Computed values

Q: What does r2SCAN+rVV10 give for Rb2Sr2Ca5 (space group P4/nmm)?
A: The ΔE_f is 0.06 eV/atom.